Simulation summary

When Sn$_{8}$Pt$_{7}$Ni [#164] is calculated with BEEF-vdW (remark: doubtful: it includes the strain energy of another functional's geometry), the ΔH$_{mix}$ relative to PtSn (P63/mmc) and NiSn (P63/mmc) is 0.761 meV per atom.